formula & space group & system & functional & remark & result \\
\hline
aminated monoclinic HfO2(001), with 3.8 bridging NH2 and 3.8 bridging OH per nm² & - & reaction N-H* + MoO2Cl2 → N-MoO2Cl* + HCl (first ligand exchange), lateral cell area of 1.06 nm² & RPBE//r2SCAN+rVV10 & r2SCAN+rVV10 missed its lab check on barriers; a higher saddle may lie on the way; a lower path may exist; the path ends above the lowest product, and the step's own rise may be far lower & Ea,overall incl. desorption (largest energy increase from any state to a later one) 1.25 eV \\
N diffusion along the coincidence interface of Ir(111) with N-terminated WC-type TaN(0001) & - & surface cell ratio 16:13, misorientation 13.9°, ε1 = 2.7% and ε2 = 2.7% in TaN & r2SCAN & this method missed its lab check; an idealized interface; some host atoms leave their sites in the lowest form & interstitial N migration energy along [-101] 1.18 eV; interstitial N migration energy along [1-21] 1.18 eV \\
amorphous InGaZnO4 surface model (OH coverage = 6.9 nm⁻²) & - & band of the C-C stretch of CH3 bonded to C (the lower in wavenumber of 2 such; 2 modes per cell) at the reacting site before the step O-SiH2(NEt2)* + H2O → O-SiH2(OH)* + HNEt2 (earlier: SiH2(NEt2)2 binds at O-H and loses NEt2 as HNEt2), A_cell = 1.2 nm² & PBEsol & such values missed their lab check in r2SCAN+rVV10; one small patch, and a learned potential made the glass & intensity-weighted ⟨ν̃_harm⟩ 906 cm⁻¹ \\
TiSi2 & #63 & vacancy-mediated Ni diffusion, substituting for Ti, with an Ti vacancy partner, cell setting a < c < b & r2SCAN & not checked against measurements & binding energy of the solute–vacancy pair (positive values mean binding) 0.14 eV \\
amorphous Ga2O3 (a-Ga2O3) & - & Ga atom (bonded to 4 O; 3.74 Å from the defect) at an O vacancy (charge 0; the missing O was bonded to 3 Ga; nearest metals Ga at 1.6 Å, Ga at 1.6 Å, Ga at 2.7 Å, Ga at 3.1 Å and Ga at 3.6 Å) & HSE06 on r2SCAN geometries & such values missed their lab check; a learned potential made the glass & ⁷¹Ga quadrupole coupling constant (C_Q) -10.4 MHz \\
gaseous SiCl3 & - & name: silicon trichloride & binary-encounter-Bethe (BEB) theory on G0W0 levels//ωB97X-D3(BJ) & not checked against measurements & σ_ion (total, electron impact, 10 eV) 0.0539 Å²; σ_ion (total, electron impact, 12 eV) 0.253 Å²; σ_ion (total, electron impact, 15 eV) 1.68 Å²; σ_ion (total, electron impact, 20 eV) 4.98 Å²; σ_ion (total, electron impact, 30 eV) 9.28 Å²; σ_ion (total, electron impact, 50 eV) 12.5 Å² \\
GaS monolayer on a polar single-layer CuGaP2Se6 substrate & - & √3×√3 on 1×1, 30° twist, polar layer lattice-matched by strain, its polarization P directed away from GaS, contact at its Cu-free surface & r2SCAN+rVV10 & not checked against measurements & interlayer adhesion energy 15.90 meV Å⁻²; spacing of the atomic planes bounding the van der Waals gap 3.280 angstrom; vacuum-to-vacuum electrostatic potential step (top minus bottom) -0.370 V; areal density of electrons transferred from the polar layer to GaS 1.13 ×10¹² cm⁻² \\
a Si vacancy with added H near the interface of HfSiO4 on Si(001) & - & 3.1 Å into the Si from interface 1, the upper (001) face of Si against HfSiO4 & TASK & one site in one model; includes a wider rearrangement of the stack; the same calculation in HSE06 missed its lab check & trap energy ET − EV for the 0/-1 transition, referenced to the Si valence band 0.70 eV \\
4H-SiC (space group P6₃mc) with 0.781% of the C atoms replaced by Bi (3.8×10²⁰ cm⁻³) & - & neutral dopant in a periodic supercell, hexagonal site with 4 Si neighbors, undoped r2SCAN lattice parameters, 3m site symmetry, without SOC & r2SCAN & not checked against measurements; another form is close in energy, and other methods may prefer it; its carriers are neither clearly free nor bound; the conduction band edge is ill-defined & dopant-induced energy shift of the lowest level arising from conduction-band-edge splitting in the majority-spin channel -0.373 eV; share of spectral weight held by the lowest level resulting from the splitting of the majority-spin CBM 16 %; doping-induced shift of the second-lowest sublevel of the split conduction band edge (majority spin) -0.036 eV; majority-spin spectral weight of the second-lowest split conduction-band-edge level 13 %; majority-spin doping-induced shift of the third-lowest split conduction band edge level 0.008 eV; spectral weight of the third-lowest level into which the conduction band edge splits, majority spin 65 % \\
GaN & - & N_Ga center, charge +3, Cs symmetry, local vibrational mode: the 2nd highest of 6 & r2SCAN & - & kinetic energy distribution (KED) fraction for the N atom in the defect 0.68; squared amplitude of the normalized mass-weighted eigenvector on one N atom at a distance of 1.31 Å from the defect N 0.17; kinetic energy distribution (KED) fraction of the mode for N at 1.40 Å from the defect N (higher-share atom of 2) 0.05; fraction of the mode's kinetic energy on an N atom 1.40 Å from the defect N (smaller fraction of 2 such atoms) 0.04; polar angle θ of the displacement relative to c (defect N) 90 deg \\
protolysis reaction HF + SiF(CH3)2(N(CH3)2) → CH4 + SiF2(CH3)(N(CH3)2) in the gas phase & - & - & transition-state theory with Eckart tunneling on PW6B95-D3(BJ)//ωB97X-D3(BJ) & the same calculation in ωB97M-V missed its lab check on rates & log10 of the high-pressure-limit rate constant (cm³ molecule⁻¹ s⁻¹) at 100 °C -30.1; log10 of the high-pressure-limit rate constant (cm³ molecule⁻¹ s⁻¹) at 200 °C -26.6; log10 of the high-pressure-limit rate constant (cm³ molecule⁻¹ s⁻¹) at 300 °C -24.3; log10 of the high-pressure-limit rate constant (cm³ molecule⁻¹ s⁻¹) at 400 °C -22.7 \\
amorphous In-Zn oxide (In:Zn = 5:1) & - & Zn atom (bonded to 5 O; 3.95 Å from the defect) at interstitial H (charge -1; as a hydroxyl; nearest metals Zn at 2.5 Å, Zn at 2.7 Å, In at 2.8 Å, In at 2.8 Å and In at 2.9 Å) & r2SCAN & such values missed their lab check; a learned potential made the glass; it may ionize in a larger cell; metals trap two of the electrons, and in HSE06 such forms are almost never as stable as charge +1 & ⁶⁷Zn quadrupole coupling constant (C_Q) 11.3 MHz; EFG tensor asymmetry 0.75 \\
zinc-blende Si0.5Ge0.5 & - & Zn_Si center, an ordered alloy, charge 0, spin 1, about C3v symmetry, nucleus: Ge with 1 Zn at 2.37 Å and 3 Si at 2.39 Å, 3.99 Å from the atom with the most spin & HSE06 & probably depends on the cell's size; rough, as it's sensitive to the k-mesh; the isotropic part lacks core polarization & isotropic ⁷³Ge hyperfine constant 3.95 MHz; ⁷³Ge dipolar hyperfine constant T (A∥ = a_iso + 2T) 0.34 MHz \\
I loss from SiI3OCH3* to give SiI2OCH3* and I* on the Si-terminated (10-12) facet of NbSi2 already carrying 11.7 O adatoms per nm² & - & lateral cell area: 1.53 nm² & RPBE//rev-vdW-DF2 & the surface itself rearranges; the layer rearranges into a lower form than its reference; the layer rearranges into a higher form than its reference, and a lower one may exist; the layer has a lower arrangement that the search missed; may include a further rebuilding of the surface & reverse activation barrier from the separately adsorbed products 1.64 eV \\
interstitial H near the interface of Al2SiO5 on GaN(0001) & - & 3.9 Å into the GaN from interface 1, the Ga face, (0001), of GaN against Al2SiO5, bonded to 1 N at charge +1, bonded to 3 Ga at charge -1 & HSE06 & one site in one model; the H stays a proton, with its electrons on the stack's own atoms & net spin magnetic moment in charge state 0 1 Bohr magnetons; d(H–N), shortest bond of the H atom, q = 0 1.038 angstrom; IAO-based partial atomic charge on H at total charge 0 0.21 e; Hirshfeld spin on the main spin-bearing atom, Ga, q = 0 0.30 Bohr magnetons \\
Si-O acid hydrolysis of Si(NHSiH3)2(OH)-OSiH3 (SiON cluster model) by H3O⁺(aq) & - & 3 additional explicit H₂O, etchant at 1 mol L⁻¹, alternative pathway (associative) rather than the lowest found & ωB97M-V/SMD//B3LYP-D4 & this method missed its lab check; rough, as a constrained structure stands in for a saddle & Gibbs energy of activation at 25 °C taken as the largest increase from the reactants or any preceding minimum 65.8 kJ/mol \\
reaction H2* + I* → HI* + H* on Al/Cu-terminated θ-CuAl2(101) & - & - & optB88-vdW//rev-vdW-DF2 & the same calculation in rev-vdW-DF2 missed its lab check & activation energy Ea (reference: reactants adsorbed separately) 1.35 eV \\
CH3CH2I(ads) → CH2CH2I(ads) + H(ads) on Ru(0001) at a C2H5 precoverage of 4.9 nm⁻² & - & lateral cell area: 1.02 nm² & harmonic transition-state theory on optB88-vdW//rev-vdW-DF2 & the same calculation in rev-vdW-DF2 missed its lab check on clean surfaces' barriers; an adsorbed state may be short-lived; the layer has a lower arrangement that the search missed; the barrier may be too high, as the path starts above the reactants' lowest state; the search may have missed a lower arrangement of the layer & log10 of the site-normalized backward rate constant in s⁻¹ at unit coverages, 300 °C 8.1 \\
atomic I adsorbed on Si-terminated CoSi2(111) precovered with 2.7 Me-amd per nm² & - & 1.49 nm² cell, Me-amd: N,N'-dimethylacetamidinate & rev-vdW-DF2 & this method missed its lab check on clean surfaces; the layer rearranges into a lower form than its reference; the layer has a lower arrangement that the search missed & adsorption energy (negative values indicate binding) -2.81 eV \\
V_O + N near the interface of o-Hf0.5Zr0.5O2(100) on amorphous Al2O3 & - & 0.7 Å into the a-Al2O3 from interface 1 & HSE06 & one site in one model; a lower structure may be missing; not checked against measurements & passivation reaction energy with N2 molecules as atom reservoir (exothermic if negative), Fermi level at midgap of orthorhombic Hf0.5Zr0.5O2 2.37 eV; passivation reaction energy (negative if exothermic) from NH3, releasing 3/2 H2 (Fermi level at mid-gap of orthorhombic Hf0.5Zr0.5O2) 3.48 eV \\
the reaction Al(C2H5)2Cl* → Al(C2H5)Cl* + C2H5* on Al-terminated NiAl(100) & - & - & harmonic transition-state theory on optB88-vdW//rev-vdW-DF2 & the same calculation in rev-vdW-DF2 missed its lab check on barriers & log10 of the forward rate coefficient in s⁻¹ at 200 °C 10.7; log10 of the forward rate coefficient in s⁻¹ at 300 °C 11.1; log10 of the forward rate coefficient in s⁻¹ at 400 °C 11.3; log10 of the site-normalized backward rate constant in s⁻¹ at unit coverages, 300 °C 5.6; common logarithm of the reaction probability per molecule striking the surface from the gas at 300 °C 0.0 \\
(101)-oriented α-cristobalite SiO2 with a single-silanol surface concentration of 4.9 × 10¹⁴ cm⁻² & - & O atom (in C3H9O5Si; bonded to 2 O) of the adsorbed product of the step O-SiMe(OMe)2* + O3 → O-Si(OMe)2(OOOMe)* (earlier: SiMe(OMe)3 binds at O-H and loses OMe as MeOH), θ = 0.61 nm⁻² & r2SCAN on r2SCAN+rVV10 geometries & the product may have lower forms; less sure, as electrons probably drifted into a level that the hole pulls down & Bader charge on core-ionised O, counting the hole's positive charge 0.01 e; screening electrons gained by the adsorbate with the core hole (Bader count, which overstates charge transfer) 0.09 \\
clean RuAl(110) surface & - & ordered monolayer of the alkyne C20H38 (R-C≡CH → RCC* + ½ H2, R = octadecyl), packing density 3.19 molecules/nm², 2 per supercell & r2SCAN+rVV10 on rev-vdW-DF2 geometries & this kind of calculation missed its lab check; r2SCAN+rVV10's magnetism here may be an artefact; such changes were mostly too negative & change in work function after coating (Δφ) -1.17 eV \\
diamond cubic Si & Fd-3m & Pt on Si's site next to interstitial F, net spin 0 μB at charge +1 and 1 μB at charge 0, in a metastable form at charge 0 & DD-r2SCAN & it has rearranged away from the named sites; such values missed their lab check & free-to-bound emission linewidth at 0 K (electron capture in charge state +1) 0.08 eV; emission linewidth at 0 K for hole capture by the 0 charge state 0.08 eV \\